Simulation summary

crystal & system & theory & ionization energy [eV] \\
\hline
Po2Bi2S & sheet & r²SCAN+D3(BJ) & 5.09 \\